DFT results

Formula, Theory, Remark, Result
indium oxide (0001) (corundum structure)/rhodium (111) interface, r2SCAN+rVV10, this method failed a lab check: a work of adhesion's change between two substrates, work of interfacial separation per unit area 1.44 J/m^2; work of adhesion (limited to the metal's work of cohesion) 1.44 J/m^2; contact angle θ 117 degrees
"I4/mmm K2HgO2(001) on F-43m GaAs(100), fit 2", r2SCAN+rVV10, -, interface separation energy 0.705 J/m^2; shortest nearest-neighbour distance across the interface 1.97 angstrom; interface dipole Δ -3.63 eV
trigonal SrMg2Bi2 (10-11)/titanium dioxide (100) (P4_2/mnm) interface, r2SCAN+rVV10, -, interface separation energy 0.773 J/m^2; shortest nearest-neighbour distance across the interface 1.98 angstrom; interface dipole Δ -1.47 eV
cubic potassium chloride (100)/rhombohedral alumina (01-12) interface, r2SCAN+rVV10, -, interface separation energy 0.422 J/m^2; shortest nearest-neighbour distance across the interface 2.47 angstrom; interface dipole Δ -1.59 eV
tetragonal barium titanate (210)/cubic lithium antimonide (111) interface, r2SCAN+rVV10, -, interface separation energy 1.28 J/m^2; shortest nearest-neighbour distance across the interface 1.89 angstrom; interface dipole Δ -1.98 eV
P6/mmm TaB2(10-12) on Pm-3m ScPt3(100), r2SCAN+rVV10, -, interface separation energy 4.53 J/m^2; shortest nearest-neighbour distance across the interface 2.14 angstrom; work function difference (TaB2 minus ScPt3) -1.25 eV
Pa-3 MgSe2(110) on Cc Cu2SiS3(010), r2SCAN+rVV10, -, interface separation energy 0.620 J/m^2; shortest nearest-neighbour distance across the interface 2.33 angstrom; interface dipole Δ -0.419 eV
"rhombohedral nickel(II) sulfide (11-20)/monoclinic hafnium trisulfide (001) interface, fit 2", r2SCAN+rVV10, this method failed a lab check: work of separation, interface separation energy 0.317 J/m^2
cubic magnesium orthogermanate (110)/cubic indium phosphide (110) interface, r2SCAN+rVV10, -, interface separation energy 1.65 J/m^2; shortest nearest-neighbour distance across the interface 2.14 angstrom; interface dipole Δ 0.512 eV
orthorhombic tungsten diphosphide (111)/orthorhombic antimony selenide (100) interface, r2SCAN+rVV10, this method failed a lab check: work of separation, interface separation energy 0.911 J/m^2
rhombohedral antimony (01-15)/orthorhombic Ru5Si3 (010) interface, r2SCAN+rVV10, -, interface separation energy 1.96 J/m^2; shortest nearest-neighbour distance across the interface 2.52 angstrom; work function difference (Sb minus Ru5Si3) -0.545 eV
P42/mnm TiO2(110) on F-43m BP(110), r2SCAN+rVV10, -, interface separation energy 0.786 J/m^2; shortest nearest-neighbour distance across the interface 1.46 angstrom; interface dipole Δ 0.0257 eV